Computed values

r2SCAN gives Ta₂V₃Os (21-31) (R-3m) a surface energy of 3.45 J/m².
r2SCAN gives Y₃PtAg₂ (102) (P4/mmm) a surface energy of 1.17 J/m².
r2SCAN predicts that Lu₂TiO₅ (110) (Cmcm) has a surface energy of 0.80 J/m².
r2SCAN gives ZnGa₂SnP₄ (103) (I-42m) a surface energy of 0.92 J/m².